r²SCAN gives Na4AgHgF8 in Cmmm a V/N of 14.2 Å³/atom.
r2SCAN+rVV10 predicts that Ni(IO3)2 in P21 has a highest magnetic moment on any atom of 1.65 μB, a saturation magnetization of 0.00 T and a ferromagnetic stabilization energy relative to the lowest competing magnetic order of -1 meV per magnetic atom.
r2SCAN+D4 predicts that P4O9 in Cc has a V/N of 13.4 Å³/atom.
r²SCAN gives Ir3PdP in I4/mmm a theoretical density of 16.26 g cm⁻³, an energy above the lowest-energy combination of other phases of 135 meV per atom, a cohesive energy (E_coh) of 5.96 eV atom⁻¹ and a DOS(EF) of 1.00 per eV per atom.